Calculated properties

Crystal, Symmetry, Method, Heat of formation [eV/atom]
hexaindium heptasulfide, "P2₁/m, no. 11", DFT-PBEsol, -0.56